Computed values

Formula  Case  Theory  Remark  Stable charge state at the a-InGaZnO4 VBM [e]
N_O close to the interface of the a-SiO2/a-InGaZnO4 heterostructure, model no. 2  6.4 angstroms inside the InGaZnO4 (amorphous) from interface 1  r2SCAN  one site in one model; shallow levels aren't counted; includes a wider rearrangement of the stack; a more oxidized form may be more stable  5